Computed values

compound & symmetry & system & theory & remark & ΔE$_{sub}$ [eV] \\
\hline
V3AsN & Cmcm & P substituting for N, 1 in 6 & DFT (r2SCAN) & - & 2.80 \\
L12 TiPt$_3$ & - & substitutional Ba on the Ti site (BaTi), 1 of 8 replaced & DFT (r2SCAN) & doubtful & 3.21 \\
LiNbO3-type magnesium titanate & - & substitutional W on the Mg site (WMg), 1 of 8 replaced & r²SCAN+D3(BJ)-ATM & - & 5.09 \\
Ca$_3$Ir$_2$Si$_4$ & C2/m & substitutional Sr on the Ca site (SrCa) (8-fold site), 1 of 9 replaced & DFT (LDA) & doubtful: it includes the strain energy of another functional's geometry & 0.00 \\
Pt$_5$SSe$_5$Te$_4$ & P3m1 & substitutional P on the Se site (PSe) (site 2 of 5), 1 of 15 replaced & HSE06+D3(BJ) & - & 0.21 \\
Pt$_3$In$_2$ & P6$_3$/mmc & substitutional Ge on the In site (GeIn) (site 1 of 3), 1 of 16 replaced & mBEEF & doubtful: it includes the strain energy of another functional's geometry & 0.28 \\
lithium oxide (Li$_2$O) & P4$_2$/mnm & substitutional S on the O site (SO), 1 of 8 replaced & DFT (r2SCAN) & - & 2.42 \\
L10 AuCu & P4/mmm & Be substituting for Cu, 1 in 16 & DFT (r2SCAN) & - & 0.02 \\
TiSi$_4$C$_5$ & Cm & substitutional B on the Si site (BSi) (site 4 of 4), 1 of 12 replaced & MACE-MPA-0 (machine-learned potential) & - & 1.88 \\
Ca$_4$RhAg$_3$ & R-3m & substitutional Fe on the Rh site (FeRh), 1 of 4 replaced & DFT (r2SCAN) & doubtful & 2.24 \\
Cs$_3$IrO$_4$ & I4/mmm & substitutional N on the O site (NO), 1 of 16 replaced & hybrid DFT (HSE06) & doubtful & 3.23 \\
Zr$_4$ZnGa & I422 & substitutional Al on the Ga site (AlGa), 1 of 4 replaced & r²SCAN+SOC & - & 0.44 \\